When ZnCu5 (space group P4/mmm, No. 123) is calculated with SG4, the density of states N(E) averaged over approximately EF ± 0.2 eV is 0.299 states/eV per atom.

When TiMnIr8 (space group P4/m, No. 83) is calculated with DFT (PBEsol), the bulk elastic modulus is 322 GPa.

When CaS3 (space group Aea2, No. 41) (ε_biax = -1.5% in the (001) plane) is calculated with r2SCAN+D3(BJ)-ATM, the wavenumber of the lowest-lying optical phonon at the Brillouin zone centre (negative if imaginary) is 28.33 1/cm.

We ran DFT (PBEsol) on InAlGa2Sb4 (space group Amm2, No. 38) and found that its Debye characteristic temperature from elastic data is 236.2 K.